DFT results

Compound & Symmetry & System & Method & Workfunction [eV] \\
\hline
Mo₇V₅ (100) surface & C2/m, #12 & slab thickness = 6.5 Å & r2SCAN+SOC & 4.7 \\